r²SCAN run on alpha-PbO2-type H₂Mg, +0.8% uniaxial strain along [010] finished: mean electron effective mass = 0.53 electron masses
GGA-PBEsol run on Mg2TiGeO6 (C2/m) (remark: doubtful) finished: mean electron effective mass = 1.19 electron masses